{"formula": "Pca2₁ Hf0.5Zr0.5O2 with 9.38% Sr on cation sites, compensated by vacancies on 4.69% of O sites", "case": "σ = 0, Zr15Hf14Sr3O61 SQS (one configuration), homogeneous P reversal through P4_2/nmc", "xc": "r²SCAN+rVV10", "remark": "not checked against measurements; the tetragonal structure is distorted; the reversed state isn't stable", "barrier to the t-phase [meV per formula unit]": 22.2}
{"formula": "single-layer MoSe2 stacked on polar single-layer CuBiP2Se6", "case": "2×2/1×1 stacking, polar layer strained to match, polarization pointing toward MoSe2 on its Cu side", "xc": "HSE06 on r²SCAN+rVV10 geometries", "remark": "not checked against measurements", "calculated E_gap [eV]": 1.93}
{"formula": "Si-Si bond cleavage in SiH2(OH)-SiH3 (a cluster model of silicon) by HF2⁻ in aqueous solution", "case": "3 extra explicit H2O, [etchant] = 1 M, associative pathway", "xc": "ωB97M-V/C-PCM//B3LYP-D4", "remark": "this method missed its lab check", "ΔG_RC relative to isolated reactants (T = 25 °C) [kJ/mol]": 23.4, "ΔG_TS1 relative to the sum of the isolated reactants (Si–F bond making, T = 25 °C) [kJ/mol]": 50.6, "G_rel of the 1st intermediate (adduct, T = 25 °C, referenced to separated reactants) [kJ/mol]": 27.1, "ΔG(separated reactants → TS2) for Si–Si bond cleavage at 25 °C [kJ/mol]": 59.2, "ΔG(IM2) relative to isolated reactants (bond cleaved, new group on central atom, T = 25 °C) [kJ/mol]": 49.3, "free energy of the H-transfer transition state TS3 relative to the isolated reactants at 25 °C [kJ/mol]": 50.4}
{"formula": "beta-silicon nitride", "case": "Fe interstitial (Fe_i), total magnetic moment 2 μB for q = 0 and 3 μB for q = -1, metastable configuration at q = -1", "xc": "HISS + one-dimensional multiphonon theory with HSE06 coupling", "remark": "the carrier changes its orbital on the way; from an extrapolated curve; other routes probably dominate; such values missed their lab check badly, and real capture can be far faster", "σ_n (direct multiphonon, 300 K, q = 0) [cm²]": 7e-20}
{"formula": "an extra Na atom in fluorosilicate glass (SiOF) with 7% F", "case": "charge +1, mean over cells", "xc": "r²SCAN+rVV10 on r²SCAN geometries", "remark": "not checked against measurements; the glass is a bond-switching model", "E_m (10 Å, from lowest-energy site) [eV]": 0.46}
{"formula": "c-[C(C(CH2)2)CH(O)CHC(C)CHCH] adsorbed on Ru(0001)", "xc": "rev-vdW-DF2", "Bader charge on the adsorbate (net) [e]": -1.47, "ΔΦ (after minus before adsorption) at one adsorbate per 1.59 nm² [eV]": -0.60, "harmonic ν_max of the adsorbate [cm^-1]": 3083}
{"formula": "In-doped zinc-blende Al0.67Sc0.33N (16.7% of cations replaced)", "case": "unstressed, disorder represented by a single Al24Sc16In8N48 quasirandom cell", "xc": "r²SCAN+rVV10", "volume per cation [Å^3]": 24.81}
{"formula": "outward hopping of H atoms at the Al3Sc(111) surface with Al/Sc termination", "case": "θ_H = 1.1 nm⁻², IS: lowest subsurface minimum at depth ≤ 2.15 Å, FS: lowest on-surface minimum", "xc": "rev-vdW-DF2", "remark": "not checked against measurements", "overall energy barrier without zero-point correction [eV]": 0.02, "ΔZPE‡ [eV]": -0.03, "rate prefactor ν at 300 °C [s⁻¹]": 9.5e+12}
{"formula": "gas-phase reaction Al(CH3)3 + Si(OH)2(OSiH3)2 → Al(OSi(OH)(OSiH3)2)(CH3)2 + CH4", "case": "second reactant: a molecular model of a geminal silanol; surface modeled: silica", "xc": "PW6B95-D3(BJ)//ωB97X-D3(BJ)", "remark": "not checked against measurements", "enthalpy of the singlet transition state relative to the separated reactants at 298 K [kJ/mol]": -32.6}
{"formula": "OH-covered amorphous InGaZnO4 (6.9 nm⁻²)", "case": "etch step *In + *OH + HF(g) → *In-F + H2O(g) (HF turning OH into H2O, with its F going to In), surface unit cell of 1.16 nm²", "xc": "r²SCAN+rVV10", "remark": "not checked against measurements; a higher saddle may lie on the way; one patch of a glass that a learned potential made; the saddle covers only a later part of the step; the surface is metastable, as it has a lower form", "energy barrier from the start of the reaction path [eV]": 0.02, "transition-state energy vs. reactants at infinite separation [eV]": -1.02, "effective barrier including desorption, defined as the largest rise from any state to a later state [eV]": 0.68}
{"formula": "bare cubic TaN(100), distorted", "case": "surface Ta atom (bonded to 5 N, and to O of the adsorbate; 0.7 Å below the adsorbate-free surface's top heavy atom) beside intact adsorbed H2O, coverage 0.65 per nm²", "xc": "RPBE ΔSCF on r²SCAN+rVV10 geometries", "remark": "its lab check passed, but had no case like this; the thin slab distorts; the surface is metastable, as it has a lower form; the slab is probably too thin, so it may be 0.4 eV off; its calibration, in a metal, may not carry over; at best metastable, as a reacted form is lower", "binding energy E_b of the tantalum 4f7/2 level with respect to the Fermi energy after calibration to one experimental line [eV]": 23.78}
{"formula": "aqueous [WO2(H3SiO4)2(H2O)2]", "case": "distorted octahedral, singlet, ligand bound by 2 O, protonated at O ×6; ligand, in any protonation state: silicate", "xc": "B3LYP-D4/C-PCM with no outer waters", "highest normal-mode frequency (harmonic) [cm^-1]": 3809}
{"formula": "the reaction TiF4(g) + 4 SiH4(g) → TiSi2(s) + 2 SiF2(g) + 8 H2(g)", "xc": "CCSD(T) with measured sublimation enthalpies and rev-vdW-DF2's formation energy of the solid", "change in enthalpy on reaction, ΔH, at 298 K [eV]": 0.62}
{"formula": "Al + V system (two neutral atoms in free space)", "case": "lowest electronic state found, relative to the separated-atom limit", "xc": "scalar-relativistic PBE0", "remark": "not checked against measurements", "pair interaction energy at an interatomic distance of 0.45 Å [eV]": 877.6, "pair interaction energy at an interatomic distance of 0.5 Å [eV]": 646.9, "pair interaction energy at an interatomic distance of 0.6 Å [eV]": 380.9, "pair interaction energy at an interatomic distance of 0.7 Å [eV]": 244.5, "pair interaction energy at an interatomic distance of 0.8 Å [eV]": 163.1, "pair interaction energy at an interatomic distance of 0.9 Å [eV]": 106.0}
{"formula": "MoN (molybdenum mononitride)", "sg": "No. 62", "case": "solute Ru atoms, chemical-potential range limited by precipitation of the pure elements or by vacancies forming spontaneously, without other compounds as competing phases", "xc": "optB86b-vdW on r²SCAN geometries", "remark": "not checked against measurements; the perfect host can distort, which makes this less sure; this route is in doubt", "activation energy for interstitial diffusion at equilibrium under Mo-rich conditions, referenced to the most stable site [eV]": 7.70, "activation energy for interstitial diffusion at equilibrium under N-rich conditions, referenced to the most stable site [eV]": 8.77}
{"formula": "dissociative electron attachment to gas-phase BH3(PH3) yielding H⁻ and BH2(PH3)", "xc": "CCSD(T)//ωB97X-D3(BJ)", "remark": "not checked against measurements", "thermochemical threshold at 0 K [eV]": 3.19}
{"formula": "gas-phase ion-pair formation e⁻ + Pd(allyl)F → Pd(allyl)⁺ + F⁻ + e⁻", "xc": "B2GP-PLYP-D3(BJ)//ωB97X-D3(BJ)", "remark": "not checked against measurements", "thermochemical threshold at 0 K [eV]": 7.38}
{"formula": "bare W(110)", "case": "bis(tert-butylimido)bis(dimethylamido)molybdenum adsorbed on a full inhibitor layer of acetylacetone (enol) (bound by Hacac → C5H7O2* + ½ H2; 2.7 per nm²), less one molecule per cell,, 1.48 nm² cell", "xc": "rev-vdW-DF2//r²SCAN+rVV10", "remark": "not checked against measurements; the inhibitors move aside, over an unknown barrier", "molecular adsorption energy (negative if bound) [eV]": -0.19}
{"formula": "Cl⁻ formation from gaseous TiCl2(NH2)2 by electron-induced ion-pair dissociation, leaving TiCl(NH2)2⁺", "xc": "B2GP-PLYP-D3(BJ)//ωB97X-D3(BJ)", "remark": "not checked against measurements", "thermochemical threshold at 0 K [eV]": 7.93}
{"formula": "AlN (aluminum nitride)", "case": "P-on-Al substitution (P_Al), uncharged defects, mean over crystal directions", "xc": "HSE06 (partly with r²SCAN force constants) + T-matrix and Boltzmann transport", "remark": "the same calculation in r2SCAN missed its lab check", "lattice thermal conductivity (LTC) with 1 × 10^17 defects/cm^3 at T = 300 K [W/(m K)]": 339, "κ_L at 300 K with 1 × 10¹⁸ defects/cm³ [W/(m K)]": 328, "κ_lat(300 K) at a defect concentration of 1×10¹⁹ cm⁻³ [W/(m K)]": 269, "κ_latt(300 K) at a defect concentration of 1×10²⁰ cm⁻³ [W/(m K)]": 138, "phonon thermal conductivity at 300 K and a defect density of 1 × 10²¹ cm⁻³ [W/(m K)]": 48.9}
{"formula": "ZnTe", "sg": "F-43m", "case": "Si on Zn's site", "xc": "DD-RSH-CAM", "remark": "a charge may not be stable; spin-orbit coupling matters here, and is left out", "ε(0/2-) − E_v [eV]": 2.54, "E_c − ε(0/2-) [eV]": 0.27}
{"formula": "amorphous HfO2 with 6.7×10¹⁴ OH/cm²", "case": "(cyclopentadienyl)tris(dimethylamido)hafnium adsorbed on a full inhibitor layer of pivalic acid (bound by tBuCOOH + OH* → C5H9O2* + H2O; 3.3 per nm²), 1.19 nm² surface unit cell", "xc": "rev-vdW-DF2//r²SCAN+rVV10", "remark": "not checked against measurements; one patch of a glass that a learned potential made", "molecular adsorption energy (negative if bound) [eV]": -0.60}
{"formula": "Dy2O3 (dysprosium oxide)", "sg": "No. 206", "case": "N-on-O substitution (N_O)", "xc": "HSE06 hybrid DFT", "nearest-neighbor N-Dy distance (charge state -1) [Å]": 2.20, "distance of the N atom from the lattice site, charge -1 [Å]": 0.02}
{"formula": "In-Ga-Zn oxide (amorphous, 1:3:2 metal atomic ratio)", "case": "O atom (bonded to 1 Ga and 3 Zn; to 1 In, 1 Ga and 2 Zn without the defect; 2.20 Å from the defect) at an O vacancy (charge +2; the missing O was bonded to 1 In, 1 Ga and 1 Zn; nearest metals Zn at 1.7 Å, Ga at 2.0 Å, In at 2.3 Å, Ga at 2.6 Å and Ga at 2.8 Å)", "xc": "HSE06 on r²SCAN geometries", "remark": "such values missed their lab check; a learned potential made the glass", "NQCC C_Q for ¹⁷O [MHz]": 3.07}
{"formula": "In-Ga-Zn oxide (amorphous, 1:1:4 metal atomic ratio)", "case": "O atom (bonded to 1 Ga and 3 Zn; 3.84 Å from the defect) at an O vacancy (charge 0; the missing O was bonded to 4 Zn; nearest metals Zn at 1.5 Å, Zn at 1.8 Å, Zn at 1.9 Å, Zn at 3.2 Å and Zn at 3.3 Å)", "xc": "HSE06 on r²SCAN geometries", "remark": "such values missed their lab check; a learned potential made the glass", "NQCC C_Q for ¹⁷O [MHz]": -2.77}
{"formula": "joint attack of HF and H3O⁺ in water that cleaves the Ge–O bond of Ge(OH)3-OSiH3 (a molecular model of SiGe oxide)", "case": "1 M pre-complexed etchant, +3 explicit H2O, associative route", "xc": "ωB97M-V/SMD//B3LYP-D4", "remark": "this method missed its lab check; in ωB97M-V/SMD it lies below a neighboring minimum, so is no barrier from that side", "ΔG of TS2 vs. separated reactants (H transfer, 25 °C) [kJ/mol]": 21.3}
{"formula": "InN (indium nitride)", "sg": "No. 186", "case": "manganese on an indium site at an I2-type (0001) stacking fault, charge state -1", "xc": "HSE06 on r²SCAN geometries", "remark": "not checked against measurements", "dopant segregation energy at the site closest to the fault plane, taken from the side of the polar fault with the lower dopant energy, negative values meaning segregation is favored [eV]": 0.073, "minimum segregation energy over sites near the planar fault, for the side of the polar fault on which the defect has the lower energy, negative if bound to the fault [eV]": -0.018}
{"formula": "the gas-phase reaction Co(MeCp)2 → Co(MeCp) + MeCp", "xc": "a collision-limit estimate on r²SCAN-D4//PBE0-D3(BJ)", "remark": "not checked against measurements; a ground state's spin is unsure", "log10 k_∞ (s⁻¹), upper bound, 200 °C": -22.1, "log10 k_∞ (s⁻¹), upper bound, 300 °C": -14.7, "log10 k_∞ (s⁻¹), upper bound, 400 °C": -9.4}
{"formula": "Al(C2H5)F2* → AlF2* + C2H5* on Al/Rh-terminated RhAl(110)", "xc": "RPBE//rev-vdW-DF2", "reaction barrier measured from the adsorbed reactant [eV]": 1.04, "apparent activation energy relative to the gas-phase reactant [eV]": -0.04}
{"formula": "tricarbonyl(1,3-cyclohexadiene)ruthenium adsorbed on amorphous SiO2 with 4.1 F per nm²", "case": "molecularly adsorbed at 0.69 per nm²", "xc": "r²SCAN+rVV10", "remark": "one small patch, and a learned potential made the glass; the surface is metastable, as it has a lower form", "distortion energy of the surface on adsorption [eV]": 0.02, "adsorbate strain energy (distortion/interaction analysis) [eV]": 0.03, "adsorbate-surface interaction energy relative to the deformed fragments [eV]": -0.81, "E_ads,nl (nonlocal dispersion part of the adsorption energy) [eV]": -0.58}
{"formula": "4H-SiC", "sg": "P63mc", "case": "interstitial Si, net spin 0 μB at charge +4 and 1 μB at charge +3, in a metastable form at charge +4", "xc": "r2SCAN meta-GGA", "remark": "one charge is never the lowest (negative U); one charge would lose its carrier to a band; this method missed its lab check", "ε(4+/3+) − E_v [eV]": -0.35, "E_c − ε(4+/3+) [eV]": 2.96}
{"formula": "TiO2/SiO2 superlattice (rutile phase, (110) stacking)", "case": "2 and 1 cation planes in turn, stress-free, space group Cmcm", "xc": "DD-PBE0 on r²SCAN+rVV10 geometries", "remark": "not checked against measurements; functionals give different space groups; one mode may be slightly unstable", "calculated E_gap [eV]": 2.83}